Computed values

formula	symmetry	expt.	theory	remark	result
rhombohedral Pr1 Rb1 S2	R-3m, #166	-	HSE06	4f levels left out	calculated minimum direct energy gap 3.50 eV
trigonal Ca2 H2 O3	P-3m1, #164	-	HSE06	-	calculated minimum direct energy gap 5.65 eV
monoclinic H2 N2 Th1	P2₁/c, #14	-	r2SCAN+rVV10	-	calculated minimum direct energy gap 3.10 eV
monoclinic Al1 F6 Li1 Zn1	P2, #3	-	HSE06	-	calculated minimum direct energy gap 7.96 eV
tetragonal SnCl₂ (tin(II) chloride)	P4/nmm, #129	SnCl2 (Pnma): band gap = 3.9 eV, density = 3.9 g/cm³ (298 K)	HSE06+D3	-	calculated minimum direct energy gap 3.79 eV; density 4.31 g/cm3; formation energy ΔEcp relative to the most competing phases 93 meV per atom
monoclinic CdTeO₄ (cadmium tellurate)	P2₁/c, #14	-	HSE06	-	calculated minimum direct energy gap 2.14 eV
orthorhombic P2 Sn1 Sr2	Pnma, #62	-	HSE06	-	calculated minimum direct energy gap 1.39 eV
tetragonal Gd3 I1 O4	I-4m2, #119	-	BEEF-vdW	-	calculated minimum direct energy gap 2.33 eV
tetragonal Ba4 N2 O2 Zn1	I4/mmm, #139	-	HSE06	-	calculated minimum direct energy gap 1.33 eV
cubic RbBF₄ (rubidium tetrafluoroborate)	P-43m, #215	-	r2SCAN	-	calculated minimum direct energy gap 8.48 eV
LiCu2I3	Imm2	-	HSE06	-	calculated minimum direct energy gap 3.31 eV
hexagonal Er8 H8 Li2 S9	P6₃/mmc, #194	-	HSE06	4f levels left out	calculated minimum direct energy gap 2.42 eV